Computed values

Task: estimate the DFT (PBEsol) result for a neutral Ga vacancy defect (site 2 of 2) in orthorhombic ordered In0.2Ga0.8N [Imm2, orthorhombic] (cell size N_atoms = 30).
Answer: net spin magnetic moment per cell 2.999 μB and maximum atom-resolved spin moment 0.546 μB